Computed values

Crystal  Symmetry  Method  Result  experiment
Na4Sn3GeP4  R3m  r²SCAN+rVV10  mass density 3.63 g/cm³; cohesive energy E_c 3.11 eV per atom  -
trigonal B6Hf3Sn2Ta  P3m1  r2SCAN  mass density 10.94 g/cm³; signed distance to the hull of all other phases (positive above) 106 meV per atom; cohesive energy E_c 6.64 eV per atom; DOS at the Fermi level 0.20 per eV per atom  -
Al2Te2S  Imm2  r²SCAN+rVV10  mass density 3.93 g/cm³; signed distance to the hull of all other phases (positive above) 45 meV per atom; cohesive energy E_c 3.83 eV per atom  -
orthorhombic CrFeGaO4  Imma  r²SCAN+U  mass density 5.41 g/cm³; signed distance to the hull of all other phases (positive above) 2 meV per atom  -
trigonal CMn2  P-31m  r2SCAN  mass density 6.50 g/cm³; signed distance to the hull of all other phases (positive above) 37 meV per atom; cohesive energy E_c 4.73 eV per atom; DOS at the Fermi level 0.58 per eV per atom  -
rhombohedral BNZr2  R-3m  r2SCAN  mass density 6.62 g/cm³; signed distance to the hull of all other phases (positive above) 52 meV per atom; cohesive energy E_c 6.94 eV per atom; DOS at the Fermi level 0.29 per eV per atom  -
Li2Pd4GeSi  P21/m  r²SCAN+rVV10  mass density 8.52 g/cm³; signed distance to the hull of all other phases (positive above) 0 meV per atom; cohesive energy E_c 4.36 eV per atom; DOS at the Fermi level 0.36 per eV per atom  -
Ni3Sn-type lanthanum trialuminide  P63/mmc  r2SCAN  mass density 4.08 g/cm³; signed distance to the hull of all other phases (positive above) -29 meV per atom; cohesive energy E_c 4.16 eV per atom; DOS at the Fermi level 0.34 per eV per atom  density 4.12 g/cm³ (X-ray density)